First-principles data

Q: What does DFT-r2SCAN give for a germanium substitutional on phosphorus (Ge_P) (6-fold site) in ordered InP0.5Sb0.5 in P-1 (1 out of 9)?
A: The substitution energy is 0.50 eV.

Q: What does DFT-PBEsol give for a neutral Y-on-Pd antisite (next to 8 Pd and 4 Y) in YPd6Al in P4/mmm (32-atom cell)?
A: The average DOS within approximately ±0.4 eV of the Fermi level is 0.442 states/eV per atom.